Crystal	Case	Method	Remark	Result
isolated slab with 8 metal-atom layers built from bulk ferroelectric Pca21 ZrO2 in the (101) orientation	polar c axis, +3% in-plane biaxial strain, 1 OH⁻ on the P+ face and 1 H⁺ on the P− face per 39 Å²	r²SCAN on r²SCAN+rVV10 geometries	not checked against measurements; the bare film is only metastable	reaction energy relative to the bare film per pair of charges added to the surfaces, with uptake of H2O (negative if favorable) -2.317 eV
nonpolar o-phase (Pbcn) HfO2 (101) film with 8 layers of metal ions and vacuum on both sides	orientation given for a 4.9 × 5.7 × 5.2 Å bulk cell, each surface carrying 2 adsorbed H2O per 41 Å²	r²SCAN+rVV10	this method missed its lab check; the bare film is only metastable	adsorption energy per H2O relative to the bare film (negative if favorable) -1.892 eV
a free-standing (011) film of 8 cation layers cut from polar orthorhombic (Pca21) Hf0.5Zr0.5O2	polar axis c, Hf and Zr in alternate planes, with 3 × (O replaced by 2 F) on each face per 37 Å² cell	one-shot HSE06 on r²SCAN+rVV10 orbitals and geometries	not checked against measurements; includes the effect of the field from its faces' net charge; the bare film is only metastable	oxygen-to-fluorine substitution energy of the bare film per O replaced by 2 F (reactant HF, byproduct H2O, negative if favorable) -1.866 eV